Calculated properties

| Compound | Space group | Functional | Modulus of rigidity (G) [GPa] | Young's modulus [GPa] | Poisson ratio (ν) | Calculated density [g cm⁻³] | Bulk modulus (K) [GPa] | AU |
|---|---|---|---|---|---|---|---|---|
| Ca3Si2N2 | P21/m | r2SCAN meta-GGA | 41.6 | 104 | 0.25 | 2.62 | 67.5 | 0.33 |